Computed values

Task: estimate the DFT-LDA result for a neutral Se vacancy (site 4 of 4) in W3MoSe8 (Pmm2) (24-atom cell, from the pure elements) (remark: doubtful: it includes the strain energy of another functional's geometry).
Answer: formation enthalpy 3.40 eV

Task: estimate the DFT-LDA result for a film with its surfaces parallel to the (110) planes of aluminum arsenide (~14 Å thick, outermost As replaced by Sb).
Answer: CBM depth below vacuum 4.57 eV

As measured, AlN (P63mc) has an electron affinity of 1.9 eV.
Q: What does HSE06@PBE give for aluminum nitride (110) (#216) (18.6 Å thick)?
A: The CBM depth below vacuum is 2.53 eV.

Q: What does DFT (PBEsol) give for hexagonal sodium bismuthide (0001) (#194) (4.8 Å thick)?
A: The surface energy γ is 0.28 J m⁻².

Task: estimate the DFT (PBEsol) result for the neutral Si_C defect (next to 3 Si and 1 V) in VSiC2 (#186) (supercell size: 32 atoms).
Answer: average outward relaxation of the first-neighbor shell around the defect 0.307 Å and maximum atomic displacement in the host lattice 0.904 Å

Q: What does DFT (PBEsol) give for PdSeS (#14)?
A: The enthalpy of formation is -0.29 eV per atom.

Task: estimate the PET-MAD-S 1.6+D3(BJ) (machine-learned potential) result for In2Al2As2SbP (#6).
Answer: enthalpy of formation -0.39 eV per atom

Q: What does DFT (PBE) give for the neutral V_Fe defect (next to 10 Fe and 4 Pt) in Fe6PtNi (#123) (supercell size: 32 atoms)?
A: The density of states within about 0.4 eV of the Fermi energy is 0.920 states/eV per atom, the spin polarization near EF is -64.08 %, the cell spin magnetic moment is 68.36 μ_B and the highest spin moment of any atom is 2.927 μ_B.

Task: estimate the DFT (PBEsol) result for a neutral Li interstitial in Ge2Si3 (Cm) (30-atom cell) (remark: doubtful: the k-points may have missed a band edge, or a crossing of bands).
Answer: calculated widest gap in the density of states around EF 0.503 eV and calculated E_LUMO − E_HOMO 0.000 eV

Q: What does MACE-MPA-0 (machine-learned potential) give for Rb2TeBrCl5 (I4mm)?
A: The highest Γ-point phonon frequency of the simulation cell is 259.0 1/cm.

Task: estimate the DFT (PBE) result for the (0001) surface of alpha-quartz SiO2 (P3121) (5.5 Å film).
Answer: mean nearest-neighbour (NN) spacing 1.591 Å, film thickness t from the outermost nuclear positions 4.706 Å and shortest interatomic distance d_min 1.533 Å

Q: What does DFT (PBE) give for the C_B defect (site 3 of 4) in ordered W0.5Mo0.5B2 (#160) (6.25% C substitution)?
A: The density of states within about 0.4 eV of the Fermi energy is 0.302 states/eV per atom.

Q: What does DFT (PBE) give for the Co_Si defect in ordered NiGe0.5Si0.5 (#26) (12.5% Co substitution)?
A: The lattice parameter along the a axis is 3.314 Å, the b is 5.819 Å, the c is 5.370 Å, the mean distance between the dopant and its 8 nearest neighbours is 2.543 Å and the atomic volume change ΔΩ/Ω0 is -0.226 %.

Task: estimate the DFT (PBE) result for Ru2CoSn (Fm-3m) (remark: doubtful: it includes the strain energy of another functional's geometry).
Answer: enthalpy of formation 0.18 eV per atom

Task: estimate the DFT (PBEsol) result for a neutral Ge vacancy in Ge3Si3N8 (P-6) (28-atom cell).
Answer: average outward relaxation of the first-neighbor shell around the defect 0.038 Å and maximum atomic displacement in the host lattice 0.177 Å

Task: estimate the EAM (force field) result for PtAl (110) (#123) (9.0 Å thick).
Answer: surface energy γ 0.97 J m⁻²